DFT results

We ran r²SCAN+rVV10 on one adsorbed Ta atom on an Cu(111) substrate (remark: this method missed its lab check on metal adatoms) and found that its adatom adsorption energy, E_ads = E(slab+atom) − E(slab) − E(atom) is -4.079 eV.